Computed values

1. orthorhombic Ca3VN3 (space group Cmcm, orthorhombic), (0 0 1)-oriented surface, Ca3VN3-terminated, with Ca3VN3 beneath: r²SCAN outward displacement of the outermost Ca atoms relative to the slab centre -0.06 Å, outward displacement of the outermost V atoms relative to the slab centre 0.02 Å, outward displacement of the outermost N atoms relative to the slab centre -0.10 Å